First-principles data

Q: What does RPBE give for B diffusion along the Σ19 (116)[1-10] symmetric tilt grain boundary in bcc Mo (remark: the same calculation in r2SCAN missed its lab check)?
A: The B interstitial migration barrier along [1-10] is 1.29 eV.

Task: estimate the r²SCAN with HSE06 band edges result for Zn substituting for Al in InAlP2 (indium aluminum phosphide) [P-4m2, No. 115] (growth conditions chosen to minimise the dopant's formation energy, chemical potentials of -0.2 eV (Zn) and -1.1 eV (Al) referenced to the elements) (remark: not checked against measurements).
Answer: defect formation energy of the 0 charge state for EF at the valence band edge 1.00 eV, defect formation energy of the -1 charge state for EF at the valence band edge 1.11 eV and energy of defect formation with the Fermi level at the gap centre -0.03 eV

Task: estimate the DD-r²SCAN result for B substituting for Si next to S substituting for O in α-quartz silica (energetically preferred configuration in each charge state) (remark: the supercell may bias an open shell's anisotropy; not checked against measurements).
Answer: minimum principal component of the elastic dipole tensor for q = 0 (positive = expansive) -3.1 eV, intermediate eigenvalue of the elastic dipole tensor in charge state 0 (positive for lattice expansion) -0.9 eV and P1 in the 0 charge state (elastic dipole principal values ordered P1 ≥ P2 ≥ P3, positive for dilatation of the crystal) 13.1 eV

Q: What does LDA give for ZrO2:(V,N) in the polar Pca2₁ phase, 3.12% cation-site V and 1.56% anion-site N (stress-free, one Zr31VO63N SQS, monodomain, 1 = long axis, 3 = polarization direction with fluorite as the nonpolar reference) (remark: not checked against measurements; functionals disagree widely)?
A: The d33 piezoelectric coefficient is -4.7 pm/V and the d33,f (clamped film, along c) is -7.50 pm/V.

Task: estimate the r²SCAN ΔSCF result for Ga substituting for Al next to Hf substituting for Al in wurtzite aluminum nitride (charge -1, atom: Hf with 4 N at 2.02 to 2.19 Å, part of the defect) (remark: such values missed their lab check, which had only other elements; the frozen core may make Hf's shifts 10 to 20% too large).
Answer: Hf 4f core-level binding energy shift relative to substitutional Hf on the Al site in charge state +1 -1.83 eV, initial-state contribution to the Hf 4f core-level shift relative to substitutional Hf on the Al site in charge state +1 -1.53 eV and final-state contribution to the Hf 4f core-level shift relative to Hf on the Al site in charge state +1 -0.30 eV

Task: estimate the ωB97M-V/SMD//B3LYP-D4 result for the aqueous cleavage of the Si-N bond of Si(NHSiH3)F2-NHSiH3 (a cluster model of silicon nitride) by OH⁻ with N(CH3)4⁺ (3 further explicit waters, etchant at 1 mol/L, its parts already together, associative path) (remark: this method missed its lab check).
Answer: G_rel of the reactant complex (RC) at 25 °C, with the infinitely separated reactants set to zero 23.9 kJ mol⁻¹, Gibbs free energy of the first intermediate (adduct) relative to the separated reactants at 25 °C -55.6 kJ mol⁻¹, TS2 free energy referenced to the free reactants (H-transfer step, T = 25 °C) -3.5 kJ mol⁻¹, Gibbs energy ΔG of the 2nd intermediate (addition complex) relative to the infinitely separated reactants at 25 °C -4.7 kJ mol⁻¹ and ΔGPC relative to isolated reactants (T = 25 °C) -81.8 kJ mol⁻¹

Task: estimate the B2GP-PLYP-D3(BJ)//ωB97X-D3(BJ) result for electron-impact ion-pair formation from the gas-phase WOCl4–pyridine adduct, giving WOCl3(py)⁺ and the Cl⁻ anion with the electron scattered (py: pyridine) (remark: not checked against measurements).
Answer: thermochemical threshold Eth(0 K) 6.30 eV

Q: What does transition-state theory with Eckart tunneling on PW6B95-D3(BJ)//ωB97X-D3(BJ) give for the protonolysis reaction TaI5 + (CH3)3CNH2 → Ta((CH3)3CNH)I4 + HI in the gas phase (remark: the same calculation in ωB97M-V missed its lab check on rates)?
A: The base-10 logarithm of the limiting high-pressure rate constant k∞ in cm³ molecule⁻¹ s⁻¹ at 100 °C is -20.7, the base-10 logarithm of the limiting high-pressure rate constant k∞ in cm³ molecule⁻¹ s⁻¹ at 200 °C is -19.7, the base-10 logarithm of the limiting high-pressure rate constant k∞ in cm³ molecule⁻¹ s⁻¹ at 300 °C is -19.0 and the base-10 logarithm of the limiting high-pressure rate constant k∞ in cm³ molecule⁻¹ s⁻¹ at 400 °C is -18.4.

Task: estimate the RPBE on r²SCAN geometries result for Nb substituted at the W position in non-crystalline W64B20N16 (site average) (remark: not checked against measurements; a learned potential made the glass).
Answer: E_sub (vs. bulk Nb and bulk W) -0.51 eV

Q: What does rev-vdW-DF2 give for the band of the O-H stretch of weakly hydrogen-bonded OH bonded to two Hf (the lower in wavenumber of 2 such; one mode per cell) at the reacting site after the step O-H* + (O)2HfCl2* → (O)3HfCl* + HCl (earlier: HfCl4 binds at O-H and loses Cl as HCl, then the grafted group loses Cl as HCl to another O-H; one surface proton had also moved) on hydroxylated (001) surface of monoclinic HfO2 with 7.6 bridging OH groups per nm² (supercell cross-section 1.1 nm²) (remark: the product may have lower forms)?
A: The bond length averaged over the stretching bonds is 0.981 Å.

Q: What does HSE06 give for an In DB (neighbors: 2 As, 1 O) near the HfO2/InAs(001) interface (In-terminated InAs) (distance into InAs from interface 1: 0.2 Å (upper cation-terminated (001) face of InAs, HfO2 overlayer)) (remark: one site in one model; one charge is only metastable; this method failed its lab check on Si and SiC)?
A: The depth of the (+1/0) level below the InAs conduction band minimum is -0.76 eV, the trap energy ET − EV for the +1/0 transition, with respect to the a-HfO2 valence band is 3.47 eV, the EC − Et (+1/0, a-HfO2) is 2.09 eV and the depth of the (+1/-1) level below the InAs conduction band minimum is -0.75 eV.

Q: What does DD-PBE0 on HSE06 geometries give for Ti substituting for La in A-type lanthanum oxide (charge +2, spin 1/2, about Cs symmetry, nucleus: O with 1 Ti at 1.83 Å and 3 La at 2.57 to 2.79 Å, 2.97 Å from the atom with the most spin, mean of 2 alike)?
A: The ¹⁷O A_iso is -5.04 MHz, the uniaxial hyperfine constant b of the oxygen-17 nucleus (A∥ = a + 2b) is -5.59 MHz, the e²qQ/h for ¹⁷O is -0.98 MHz and the Voronoi spin population of the atom is 0.031 electrons.

Q: What does r2SCAN give for La substituting for Al next to Mg substituting for Al in alpha-alumina [R-3c, No. 167] (energetically preferred configuration in each charge state) (remark: the supercell may bias an open shell's anisotropy; not checked against measurements)?
A: The dE_f/dε for biaxial strain in the (001) plane, tension positive, q = 0 is -669 meV/%, the rate of change of the formation energy with uniaxial-stress tensile strain along [100], q = 0, lowest value over orientations is -269 meV/% and the highest slope of formation energy vs. tensile strain among defect orientations, uniaxial stress along [100], charge 0 is -210 meV/%.

Task: estimate the LAK on r²SCAN geometries result for an O atom (bonded to 2 In and 2 Zn; 2.94 Å from the defect) at an O vacancy (charge 0; the missing O was bonded to 3 In and 1 Zn; nearest metals In at 1.7 Å, In at 2.2 Å, Zn at 2.3 Å, In at 2.7 Å and Zn at 3.4 Å) in amorphous In-Zn oxide (In:Zn = 2:1) (remark: such values missed their lab check; a learned potential made the glass; it may ionize in a larger cell).
Answer: nuclear quadrupole coupling constant C_Q of ¹⁷O 2.95 MHz

Task: estimate the HSE06 result for Au at a substitutional site next to Sb at a substitutional site in c-silicon (charge -1, spin 1/2, about Cs symmetry, nucleus: Si with 4 Si at 2.36 to 2.37 Å, 3.8 Å from the atom with the most spin, mean of 2 alike) (remark: the isotropic part lacks core polarization).
Answer: isotropic hyperfine constant a(²⁹Si) -23.6 MHz and ²⁹Si dipolar hyperfine coupling T (A∥ = a_iso + 2T) -3.78 MHz

Q: What does r2SCAN give for an O atom (bonded to 1 Ga and 2 Zn; 3.48 Å from the defect) (the lower in shift of 2 such) at interstitial H (charge -1; as a hydroxyl; nearest metals Zn at 2.3 Å, Ga at 2.4 Å, Ga at 2.5 Å, Ga at 2.7 Å and Ga at 2.8 Å) in amorphous Ga-Zn oxide (Ga:Zn = 2:1) (remark: not checked against measurements; a learned potential made the glass; metals trap two of the electrons; includes a lasting rearrangement of the glass; without the cell's charged background, about 0.2 eV higher per unit of positive charge; with the core hole its sign may differ)?
A: The initial-state O 1s core-level binding energy shift relative to the O average in the defect-free film is -0.26 eV and the O 1s binding energy shift without final-state effects, relative to the same atom in the absence of the defect is -0.01 eV.

Q: What does HSE06 give for interstitial C near the interface of SiO2 on the polar faces of 4H-SiC (model 3) (1.5 Å into the 4H-SiC from interface 1, the Si face, (0001), of 4H-SiC against SiO2, bonded to 2 C + 1 Si at charge +2, bonded to 1 C + 3 Si at charge -2) (remark: one site in one model; its depth differs with its charge; this method missed its lab check)?
A: The 0/-1 trap level above the valence band edge of 4H-SiC is 2.44 eV, the E_CBM − ε(0/-1) in 4H-SiC is 0.69 eV, the trap energy ET − EV for the 0/-1 transition, with respect to the a-SiO2 valence band is 4.94 eV, the EC − Et (0/-1, a-SiO2) is 2.53 eV, the -1/-2 trap level above the valence band edge of 4H-SiC is 3.06 eV and the E_CBM − ε(-1/-2) in 4H-SiC is 0.07 eV.

Q: What does HSE06 give for V_O near the amorphous-Al2O3/ZnO(11-20) interface (4.2 Å deep in the a-Al2O3 layer measured from interface 1, bonded to 3 Al) (remark: one site in one model; one charge is only metastable; this method missed its lab check)?
A: The Fermi level position above the ZnO VBM where the stable charge state changes between +1 and 0 is 3.52 eV, the depth of the (+1/0) level below the ZnO conduction band minimum is -0.99 eV, the trap energy ET − EV for the +1/0 transition, with respect to the a-Al2O3 valence band is 3.52 eV and the EC − Et (+1/0, a-Al2O3) is 1.92 eV.

Task: estimate the ωB97M-V/SMD//B3LYP-D4 result for the Si-N cleavage reaction in the SiN_x wet etch by aqueous H3PO4 (model cluster Si(OH)3-NHSiH3) (with 6 extra explicit water molecules and 1 M etchant, via an associative route) (remark: this method missed its lab check; ωB97M-V's Si-N barriers are far below those from measured etch rates).
Answer: ΔE‡_elec(gas) contribution to ΔG‡ (25 °C) -57.4 kJ mol⁻¹, contribution of implicit solvation to the free energy of activation at 25 °C 14.4 kJ mol⁻¹, ZPE part of the Gibbs barrier (25 °C) 19.5 kJ mol⁻¹, thermal correction to ΔH‡ at 25 °C (ZPE not included) -3.2 kJ mol⁻¹ and activation entropy term −TΔS‡ at 25 °C 63.2 kJ mol⁻¹

Task: estimate the r²SCAN+rVV10 result for the P21/c monoclinic phase of HfO2 with Ca dopants on 3.12% of cation sites and Mo co-dopants on 3.12% (no applied stress, one SQS realization with cell contents Hf30CaMoO64) (remark: not checked against measurements).
Answer: K_VRH 178 GPa and VRH shear modulus 100 GPa

Q: What does binary-encounter-Bethe (BEB) theory on G0W0 levels//ωB97X-D3(BJ) give for gaseous ScCp3 (name: tris(cyclopentadienyl)scandium) (remark: not checked against measurements)?
A: The σ_ion (total, electron impact, 50 eV) is 39.8 Å², the σ_ion (total, electron impact, 70 eV) is 41.4 Å², the σ_ion (total, electron impact, 100 eV) is 39.9 Å², the σ_ion (total, electron impact, 200 eV) is 31.2 Å², the σ_ion (total, electron impact, 500 eV) is 18.1 Å² and the σ_ion (total, electron impact, 1000 eV) is 10.9 Å².

Q: What does r2SCAN give for monoclinic HfO2 (P21/c) with compensating vacancies on 3.12% of the O sites and 12.5 cat.% Y successively filling adjacent cation planes perpendicular to the b axis of the polar phase (fully relaxed Hf28Y4O62 supercell) (remark: not checked against measurements)?
A: The energy difference from the polar Pca2_1 phase, E − E(Pca2_1) is -26.9 meV per formula unit.

Q: What does HSE06 give for Se on S's site in free-standing monolayer SnS (puckered) (remark: such sites, shapes and spins missed their lab check)?
A: The net spin magnetic moment (q = +2) is 0.0 μB, the d_min(Se–Sn) in charge state +2 is 2.62 Å, the Bader net charge on selenium in charge state +2 is -0.80 e, the net spin magnetic moment (q = +1) is 1 μB, the d_min(Se–Sn) in charge state +1 is 2.71 Å and the Bader net charge on selenium in charge state +1 is -0.84 e.

Task: estimate the binary-encounter-Bethe (BEB) theory on G0W0 levels//ωB97X-D3(BJ) result for gaseous Ta(NtBu)(NEtMe)3 (name: (tert-butylimido)tris(ethylmethylamido)tantalum (TBTEMT)) (remark: not checked against measurements).
Answer: ionization rate constant Kiz for Maxwellian electrons at Te = 2 eV 2.2e-15 m³/s, ionization rate constant Kiz for Maxwellian electrons at Te = 3 eV 1.4e-14 m³/s, ionization rate constant Kiz for Maxwellian electrons at Te = 5 eV 8.3e-14 m³/s and ionization rate constant Kiz for Maxwellian electrons at Te = 10 eV 4e-13 m³/s

Q: What does r²SCAN+rVV10 give for the etch step (*Ge)2(*GeF)GeF + F2(g) → (*Ge)(*GeF)GeF2 + *GeF (F2 breaking the Ge-Ge back bond) on fluorine-passivated Ge(100)-2×1 surface with one fluorine atom on each dimer atom (supercell cross-section 1.28 nm²) (remark: not checked against measurements)?
A: The energy change on adsorption of the intact reactant (negative if bound) is -0.27 eV and the product energy relative to the separated reactants is -5.81 eV.

Task: estimate the HSE06 result for an F-containing As vacancy near the interface of Al2O3 on an Ga-terminated GaAs(001) surface (distance into GaAs from interface 1: 1.7 Å (upper cation-terminated (001) face of GaAs, Al2O3 overlayer)) (remark: one site in one model; includes a wider rearrangement of the stack; its depth differs with its charge; this method missed its lab check).
Answer: Fermi level position above the GaAs VBM where the stable charge state changes between +2 and 0 0.23 eV and Fermi level position above the GaAs VBM where the stable charge state changes between 0 and -2 1.12 eV

Q: What does r²SCAN+rVV10 give for hexagonal 4H-SiC(11-20), initially bare, with H adsorbed at 3.7 per nm² (1.07 nm^2 surface supercell) (remark: this method missed its lab check on level shifts)?
A: The surface-modification-induced change in vacuum level relative to the electrostatic potential at the slab center is -0.31 eV.

Q: What does HSE06 give for Ge at a substitutional site next to Mg at a substitutional site in diamond (carbon) (energetically preferred configuration in each charge state)?
A: The change in defect formation energy at -1.5% volumetric strain under hydrostatic deformation, charge state 0 is 767 meV, the change in defect formation energy at +1.5% volumetric strain under hydrostatic deformation, charge state 0 is -753 meV, the formation energy relative to the unstrained crystal at -2% biaxial strain in the (001) plane, most stable orientation, defect charge 0 is 1802 meV, the formation energy relative to the unstrained crystal at +2% biaxial strain in the (001) plane, most stable orientation, defect charge 0 is -1766 meV, the formation energy at -1% strain under [110] uniaxial stress relative to the unstrained crystal, charge state 0, energetically most favourable orientation is 261 meV and the formation energy at +1% strain under [110] uniaxial stress relative to the unstrained crystal, charge state 0, energetically most favourable orientation is -613 meV.

Task: estimate the HSE06 result for N substituting for P next to H in an interstitial position in zinc blende indium phosphide [F-43m, No. 216] (charge 0, spin 1/2, about C3v symmetry, nucleus: P with 4 In at 2.55 to 2.56 Å, 6.34 Å from the atom with the most spin, mean of 3 alike) (remark: the isotropic part lacks core polarization).
Answer: ³¹P A-tensor principal component of least magnitude 44.3 MHz, ³¹P principal hyperfine coupling constant (intermediate in magnitude) 45.0 MHz and ³¹P A-tensor principal component of greatest magnitude 59.5 MHz

Q: What does r2SCAN give for interstitial Co in amorphous Sc2O3 (0 charge state, average over supercells) (remark: a learned potential made the glass)?
A: The Bader atomic charge of Co at the migration starting point is 0.30 e, the total magnetisation at the starting point of the migration path is 1 μB, the minimum Co–neighbour separation at the beginning of the migration path is 1.87 Å and the lattice strain energy of the amorphous network before the migration jump is 1.17 eV.

Task: estimate the r²SCAN+rVV10//rev-vdW-DF2 result for (CH3)2NNH2(a) → CH3N(CH2)NH2(a) + H(a) on the Ru(0001) surface with a preadsorbed chlorine density of 5.9 atoms/nm² (cell cross-section 1.02 nm^2) (remark: the same calculation in rev-vdW-DF2 missed its lab check on clean surfaces' barriers).
Answer: ETS − EIS, with the adsorbed reactant as initial state 0.45 eV and transition-state destabilisation relative to the clean surface, both energies referenced to the gas (positive = less stable) 0.35 eV

Q: What does r²SCAN+rVV10//rev-vdW-DF2 give for Al(CH3CH(CH2)CH3)F2* decomposition to Al(CH3CH(CH2)CH3)F* + F* over the Al/Ru-terminated (110) surface of RuAl (remark: this method puts whole depositions too far uphill; the slab's lower magnetic state isn't used)?
A: The surface reaction energy ΔE, each adsorbate in its own cell is 0.55 eV.